Computed values

compound & system & method & remark & avg. ICOHP (C–Si back bonds, intact), before modification, surface C binding 1 added Br [eV] & back-bond strength as mean ICOHP after modification, intact C–Si bonds of surface C bonded to 1 added Br [eV] \\
\hline
H-terminated 4H-SiC(000-1) (one H per top C) with 6.1 H per nm² replaced by Br & cell area 0.98 nm² & r²SCAN+rVV10 & from a provisional projection; on the hexagonally stacked one of this polytype's two terraces & -7.27 & -7.27 \\